First-principles data

Task: estimate the PBE result for W2MoO9 [Cmmm, orthorhombic] (uniaxially strained by +0.75% along [010]) (remark: doubtful: the gap is so narrow that the bands may be inverted).
Answer: orientationally averaged effective hole mass (harmonic average) 1.917 m_0

Q: What does PBEsol give for SnSiGe8C2 [Cm] (-1.6% biaxial strain in the (010) plane)?
A: The unit-cell edge length a is 19.57 Å, the unit cell dimension b is 3.833 Å, the lattice parameter c is 6.474 Å, the density is 5.447 g/cm³, the average nearest-neighbour interatomic distance is 2.192 Å and the shortest Si–neighbor distance in the first coordination shell is 1.877 Å.

Q: What does PBE give for NiPt [I41/amd]?
A: The total magnetic moment per atom is 0.54 Bohr magnetons per atom.
In experiments on NiPt (disordered, Fm-3m), the saturation moment per atom is 0.25 μB (disordered, vibrating sample magnetometer).

Task: estimate the PBEsol result for Na2SnGeCl6 [P4/mmm, tetragonal] (P = 8 GPa).
Answer: computed E_gap 0.00 eV

Task: estimate the PBE result for CdBeSSe [P3m1, trigonal] (remark: without LO-TO splitting).
Answer: highest phonon wavenumber at q = 0 (without LO–TO splitting) 505 1/cm

Task: estimate the PBEsol result for Sn2SSe [R-3m].
Answer: atomic volume 24.9 A^3/atom

Task: estimate the HSE06@PBE result for InGaO3 [R3c, rhombohedral] (under biaxial strain of -3% in the (11-20) plane).
Answer: computed minimum direct band gap 3.217 eV
In the lab, unstrained InGaO3 (β-Ga2O3 type, C2/m) shows a band gap of 3.3 eV (approximate).

Q: What does optB88-vdW give for VMoGeSi3 [Amm2]?
A: The average DOS within approximately ±0.2 eV of the Fermi level is 0.370 states/eV per atom.

Task: estimate the PBEsol result for Sc2InGaO6 [R3, rhombohedral] (ε = -3% along [0001], all other strain components zero).
Answer: orientationally averaged effective hole mass (harmonic average) 1.439 m_0, total energy per atom referenced to zero strain 8.948 meV/atom and uniaxial stress σ (positive in tension) -7.865 GPa

Task: estimate the PBE result for Tl2AgTiF6 [Fm-3m, cubic] (remark: doubtful).
Answer: average DOS within approximately ±0.2 eV of the Fermi level 0.665 states/eV per atom

Q: What does vdW-DF-cx give for TaVN2 [P-6, hexagonal] (+2% (0001) biaxial strain, out-of-plane dimension fixed)?
A: The average DOS within approximately ±0.4 eV of the Fermi level is 0.244 states/eV per atom.

Q: What does r2SCANh+D4+SOC give for rock-salt calcium monotelluride [Fm-3m, cubic]?
A: The computed minimum direct band gap is 3.412 eV.

Task: estimate the PBEsol result for TiTaNb5N7 [Cm].
Answer: unit-cell edge length a 13.38 Å, unit cell dimension b 3.060 Å, lattice parameter c 7.629 Å, density 9.079 g/cm³, average nearest-neighbour interatomic distance 2.146 Å and conventional unit-cell parameter β 112.0 °

Q: What does r2SCAN give for calcite lutetium orthoborate (under biaxial strain of +1% in the (0001) plane)?
A: The unit-cell edge length a is 4.977 Å, the lattice parameter c is 15.98 Å, the density is 6.795 g/cm³, the average nearest-neighbour interatomic distance is 1.557 Å, the shortest O–neighbor distance in the first coordination shell is 1.384 Å and the maximum distance from O to its first-shell neighbors is 1.384 Å.
Experiment gives unstrained LuBO3 (calcite type, R-3c) a = 4.913, c = 16.214 Å. Experiment gives unstrained LuBO3 (phase not stated) a density of 6.9 g/cm³.

Task: estimate the HSE06 result for rock-salt lead(II) telluride.
Answer: computed minimum direct band gap 1.086 eV
In the lab, it shows a smallest direct gap of 0.32 eV (rocksalt, 300 K, direct).

Task: estimate the PBE result for NaO (disodium peroxide) [Immm, orthorhombic] (-3.6% (010) biaxial strain, out-of-plane dimension fixed).
Answer: computed E_gap 1.91 eV